Computed values

Fe2SiSn (space group P-6m2); MACE-MPA-0 (machine-learned potential); lowest zone-center optical phonon frequency (negative if imaginary): 69.20 cm⁻¹
Cr2FeRuN (space group P4/mmm); DFT (PBE); lowest zone-center optical phonon frequency (negative if imaginary): -178.3 cm⁻¹
AlInSb2 (space group R3m), +4.5% [11-20]/[0001] shear strain; PBE+D3; lowest zone-center optical phonon frequency (negative if imaginary): 38.96 cm⁻¹
CGeSi10 (space group Cm), +3.38% [010]/[001] shear strain; GFN1-xTB (tight binding); lowest zone-center optical phonon frequency (negative if imaginary): 38.15 cm⁻¹
PbSnO3 (space group P4mm); DFT (PBEsol); lowest zone-center optical phonon frequency (negative if imaginary): -65.92 cm⁻¹
CaCdO4Zn2 (space group Amm2); PET-OMat-S (machine-learned potential); lowest zone-center optical phonon frequency (negative if imaginary): 50.44 cm⁻¹
KLaO6Ti2 (space group Amm2), +1% biaxial strain parallel to (001); DFT (r2SCAN); lowest zone-center optical phonon frequency (negative if imaginary): -81.65 cm⁻¹
GaInSb2 (space group P3m1); DFT (PBE); lowest zone-center optical phonon frequency (negative if imaginary): 59.23 cm⁻¹